First-principles data

Crystal & Theory & Remark & Ea from the adsorbed reactant [eV] \\
\hline
Ru–ring bond cleavage in Ru(cyclo[CH₂CHCHCHCHCH])(CO)₃* on Ru(101̄1) to give adsorbed Ru(CO)₃ and adsorbed cyclo[CH₂CHCHCHCHCH] & r2SCAN+rVV10//rev-vdW-DF2 & the same calculation in rev-vdW-DF2 missed its lab check; the barrier may be too low, as DFT didn't follow the whole path & 0.26 \\
dissociation of adsorbed MoO(C₆H₆) into adsorbed Mo(C₆H₆) and O on Mo(110) & r2SCAN+rVV10//rev-vdW-DF2 & the same calculation in rev-vdW-DF2 missed its lab check; the saddle has no imaginary mode on a rigid slab; the barrier may be too low, as DFT didn't follow the whole path & 0.89 \\